First-principles data

CuHf2ZrN (P4/mmm) was studied in r2SCAN, where its lowest zone-center optical phonon frequency (negative if imaginary) equals 85.74 cm-1.
MgPbP2O8 (C2/m) was studied in r2SCAN (remark: without LO-TO splitting), where its highest phonon wavenumber at q = 0 (without LO–TO splitting) equals 1237 cm-1.
Within r²SCAN+SOC, Ru2LaBaGe2 (P4mm) is found to have a ΔEf of -0.62 eV/atom.
Nb2HfC3 (P-3m1) was studied in HSE06 (remark: doubtful: it includes the strain energy of another functional's geometry), where its ΔEf equals -0.83 eV/atom.
Ca3AuAl3Si2 (P-62m) was studied in PBEsol, where its ΔEf equals -0.59 eV/atom.
Within r2SCAN, Al2InP2Sb (Cm) (+1.2% uniaxial strain along [100]) (remark: without LO-TO splitting) is found to have a highest phonon wavenumber at q = 0 (without LO–TO splitting) of 427 cm-1.
Within PET-MAD-S 1.6 (machine-learned potential), AlInN2 (P3m1) (-0.8% uniaxial strain along [1-100]) is found to have a κl,avg (300 K) of 96.08 W m⁻¹ K⁻¹, a 300 K lattice thermal conductivity (LTC) transverse to the c axis of 105.9 W m⁻¹ K⁻¹, a phonon thermal conductivity along the c-axis at 300 K of 76.42 W m⁻¹ K⁻¹ and a κl,avg (300 K, no isotope scattering) of 97.29 W m⁻¹ K⁻¹.
Within r2SCAN, GaZnBa2 (P4/mmm) is found to have a crystal density of 5.007 g cm⁻³, an average nearest-neighbour interatomic distance of 3.534 Å, a length of lattice vector a of 5.804 Å, a cell length c of 4.034 Å and a mean Ga-site bond distance (CN = 8) of 3.534 Å.
VGaFe2 (Fm-3m) (-1.5% biaxial strain in the (001) plane) was studied in HSE06, where its calculated smallest direct gap equals 1.661 eV, its strain energy per atom equals 8.158 meV/atom and its mean biaxial stress (tension positive) equals -7.884 GPa.
Cs2Cd3Zr2S8 (P-1) was studied in LDA, where its calculated smallest direct gap equals 2.332 eV.
SnScAgO4 (I-4) was studied in WC, where its lowest zone-center optical phonon frequency (negative if imaginary) equals 58.81 cm-1.
Pt5V3 (Amm2) was studied in HSE06, where its cell volume per atom equals 14.2 A^3/atom.